Calculated properties

Calculations on the C adatom on the (111) surface of elemental rhodium [Fm-3m] (unreconstructed, with the B step (close-packed, with a triangular microfacet), on the vicinal (332) surface with terraces 12.3 Å wide, one C per 8.0 Å of step, with C in the terrace's middle, in an fcc hollow, bonded to 3 Rh of the terrace) with DFT-PBEsol (remark: not checked against measurements; on a coarse k-mesh; may be a saddle) yield a relative energy (lowest-energy mid-terrace site set to zero) of 0.27 eV. Calculations on adsorbed atomic C on the (110) surface of RuAl [Pm-3m] (unreconstructed, with the step along [1-11], on the vicinal (5 4 -1) surface with terraces 10.9 Å wide, one C per 10.3 Å of step, with C in the terrace's middle, bonded to 1 Ru of the terrace) with DFT-PBEsol (remark: not checked against measurements; on a coarse k-mesh; may be a saddle) yield a relative energy (lowest-energy mid-terrace site set to zero) of 2.03 eV.